Within PBEsol, the band of the bend of OH bonded to Hf and Zr (the higher in wavenumber of 2 such; one mode per cell) at the reacting site after the step O-H* + ZrCl4 → O-ZrCl3* + HCl on HfO₂(1̄11) (monoclinic, hydroxylated, terminal OH 2.3/nm², bridging OH 2.3/nm²) (in-plane cell area of 1.3 nm²) (remark: such values missed their lab check in r2SCAN+rVV10; the product may have lower forms) is found to have an ω_harm of 725 cm^-1.
Within r2SCAN+rVV10, the band of the rock of CH3 bonded to N (the 2nd highest in wavenumber of 4 such; one mode per cell) at the reacting site before the step NMe2* + H* → HNMe2 (earlier: HNMe2 dissociates at a bond to H) on clean (110) surface of molybdenum (in-plane cell area of 1.1 nm²) (remark: such values missed their lab check in r2SCAN+rVV10) is found to have an ω_harm of 1122 cm^-1 and a harmonic frequency with H replaced by D of 915 cm^-1.
Within r2SCAN+rVV10, the band of the O-H stretch of weakly hydrogen-bonded OH bonded to Si (one mode per cell) at the reacting site before the step O-SiH2I* + H2O → O-SiH2(OH)* + HI (earlier: SiH2I2 binds at O-H and loses I as HI) on α-cristobalite SiO₂(101) surface with 4.9 single silanol groups per nm² (in-plane cell area of 1.6 nm²) (remark: such values missed their lab check in r2SCAN+rVV10) is found to have an ω_harm of 3694 cm^-1 and a harmonic frequency with H replaced by D of 2691 cm^-1.
Within PBEsol at r2SCAN's lattice, a pair made of arsenic incorporated on the nitrogen sublattice and boron incorporated on the gallium sublattice in α-GaN (charge 0, Cs symmetry, local vibrational mode: the 2nd highest of 5) (remark: may lie within the host's longitudinal optical band) is found to have a harmonic vibrational wavenumber of 757 cm^-1.
The band of the bend of SnH bonded to three Si (2 modes per cell) at the reacting site before the step H* + H* → H2(g) (at the two atoms of one dimer (Si-H and Sn-H)) on otherwise bare Si(001)-2×1 (in-plane cell area of 2.4 nm²) was studied in r2SCAN+rVV10, where its mean harmonic wavenumber weighted by IR intensity equals 460 cm^-1 and its harmonic frequency with H replaced by D equals 327 cm^-1.
Within r2SCAN+rVV10, the band of the bend of OH bonded to In and Zn (the higher in wavenumber of 2 such; one mode per cell) at the reacting site after the step O-H* + O-SiH2(NEt2)* → (O)2SiH2* + HNEt2 (earlier: SiH2(NEt2)2 binds at O-H and loses NEt2 as HNEt2) on InGaZnO₄ (amorphous, surface OH: 6.9 nm⁻²) (in-plane cell area of 1.2 nm²) (remark: such values missed their lab check in r2SCAN+rVV10; one small patch, and a learned potential made the glass; the product may have lower forms) is found to have an ω_harm of 840 cm^-1 and a harmonic frequency with H replaced by D of 625 cm^-1.
Within PBEsol at r2SCAN's lattice, a pair made of yttrium incorporated on the aluminum sublattice and hydrogen in an interstitial position in wurtzite AlN in P6₃mc, hexagonal (charge +1, Cs symmetry, local vibrational mode: the highest of 4, mainly a stretch of N-H) is found to have a harmonic vibrational wavenumber of 3163 cm^-1.
A pair made of nitrogen incorporated on the phosphorus sublattice and oxygen incorporated on the phosphorus sublattice in zinc-blende InP in F4̄3m, cubic (charge -1, C1 but nearly Cs symmetry, local vibrational mode: the highest of 5, mainly a stretch of In-N) was studied in RPBE at r2SCAN's lattice, where its harmonic wavenumber for a supercell of 64 lattice sites with single-k-point sampling equals 456 cm^-1.
Within rev-vdW-DF2, the band of the Hf-N stretch of NH2 bonded to Hf (one mode per cell) at the reacting site before the step N-Hf(NH2)(NEtMe)2* + NH3 → N-Hf(NH2)2(NEtMe)* + HNEtMe (earlier: Hf(NEtMe)4 binds at N-H and loses NEtMe as HNEtMe, then NH3 replaces the grafted group's NEtMe with NH2, releasing HNEtMe) on NH₂/NH-terminated β-Si₃N₄(0001) (6.0 NH₂ nm⁻², 6.0 NH nm⁻²) (in-plane cell area of 1.5 nm²) (remark: such values missed their lab check in r2SCAN+rVV10; less sure, as it couples to atoms that were held) is found to have an ω_harm of 518 cm^-1.
Within PBEsol at r2SCAN's lattice, a pair made of boron incorporated on the magnesium sublattice and titanium incorporated on the magnesium sublattice in MgO in Fm3̄m, cubic (charge +3, Cs symmetry, local vibrational mode: the highest of 4) (remark: its lab check passed, but had no case like this) is found to have a harmonic vibrational wavenumber of 1150 cm^-1.
Within PBEsol, the band of the Mo-Cl stretch of Cl bonded to Mo (one mode per cell) at the reacting site after the step MoO2Cl2 → MoO2Cl* + Cl* on clean (111) surface of platinum (in-plane cell area of 1.1 nm²) (remark: such values missed their lab check in r2SCAN+rVV10; the product may have lower forms) is found to have an ω_harm of 414 cm^-1.
The band of the skeletal bend at CH bonded to two C and Ir (mixed with the Ir-C stretch of CH bonded to two C and Ir; the 2nd highest in wavenumber of 4 such; one mode per cell) at the reacting site after the step RuCp2 → Ru(C5H5)* + C5H5* on bare Ir(111) (1.0 nm² cell) was studied in rev-vdW-DF2 (remark: such values missed their lab check in r2SCAN+rVV10; the product may have lower forms), where its ω_harm equals 628 cm^-1.
A pair made of sodium incorporated on the zinc sublattice and sulfur incorporated on the oxygen sublattice in wurtzite ZnO in P6₃mc, hexagonal (charge +3, C1 but nearly Cs symmetry, local vibrational mode: the 3rd highest of 6 found about its light atoms, mostly of atoms other than the defect's S, in a phonon gap) was studied in RPBE at r2SCAN's lattice (remark: its lab check passed, but had no case like this; further local modes may be missing), where its harmonic vibrational wavenumber equals 357 cm^-1.
A pair made of boron incorporated on the silicon sublattice and phosphorus incorporated on the silicon sublattice in 3C-SiC in F4̄3m, cubic (3C polytype, charge 0, Cs symmetry, local vibrational mode: the 2nd highest of 4, mostly of atoms other than the defect's P and B, in a phonon gap) was studied in RPBE at r2SCAN's lattice (remark: its lab check passed, but had no case like this), where its harmonic vibrational wavenumber equals 715 cm^-1.
Within rev-vdW-DF2, the band of the Mo-O stretch of O bonded to Al and Mo (one mode per cell) at the reacting site after the step O-MoF5* + H2O → O-MoF4(OH)* + HF (earlier: MoF6 binds at O-H and loses F as HF) on hydroxylated α-Al2O3(0001), with 15.3 bridging OH per nm² (1.4 nm² cell) (remark: such values missed their lab check in r2SCAN+rVV10; the product may have lower forms) is found to have an ω_harm of 857 cm^-1.
Within HSE06 at r2SCAN's lattice, a pair made of nitrogen incorporated on the phosphorus sublattice and a missing gallium atom in 3C-GaP (charge -1, C3v symmetry, local vibrational mode: the 2nd highest of 2, in a phonon gap) (remark: its lab check passed, but had no case like this; the cell may be too small) is found to have a harmonic wavenumber for a supercell of 64 lattice sites with single-k-point sampling of 306 cm^-1.
The band of the bend of OH bonded to Si (mixed with the rock of NH2 bonded to Si; antisymmetric Si-N stretch of NH bonded to two Si; the 3rd highest in wavenumber of 3 such; one mode per cell) on amorphous Si₂N₂O surface terminated with 1.7 NH₂, 3.4 OH and 3.4 NH groups per nm² (in-plane cell area of 1.2 nm²) was studied in rev-vdW-DF2 (remark: such values missed their lab check in r2SCAN+rVV10; one small patch, and a learned potential made the glass), where its ω_harm equals 831 cm^-1.
C on Ge's site next to interstitial F in diamond-cubic Ge in Fd-3m (at the measured lattice, charge +1, Cs symmetry, local vibrational mode: the 2nd highest of 4) was studied in RPBE, where its harmonic wavenumber for a supercell of 64 lattice sites with single-k-point sampling equals 538 cm^-1.
Within RPBE at r2SCAN's lattice, a pair made of aluminum incorporated on the silicon sublattice and titanium incorporated on the hafnium sublattice in HfSiO₄ in I4₁/amd, tetragonal (charge -1, Cs symmetry, local vibrational mode: the highest of 2, in a phonon gap) (remark: its lab check passed, but had no case like this) is found to have a harmonic vibrational wavenumber of 831 cm^-1.
The band of the Mo-O stretch of O bonded to Cu and Mo (one mode per cell) at the reacting site after the step MoO2Cl2 → MoO2Cl* + Cl* on bare Cu(100) (1.0 nm² cell) was studied in rev-vdW-DF2 (remark: such values missed their lab check in r2SCAN+rVV10; the product may have lower forms), where its ω_harm equals 834 cm^-1.
Within PBEsol at r2SCAN's lattice, a pair made of germanium incorporated on the yttrium sublattice and silicon incorporated on the yttrium sublattice in cubic Y₂O₃ in Ia3̄, cubic (charge 0, C1 symmetry, local vibrational mode: the 3rd highest of 4, mainly a stretch of O-Si) (remark: its lab check passed, but had no case like this) is found to have a harmonic vibrational wavenumber of 733 cm^-1.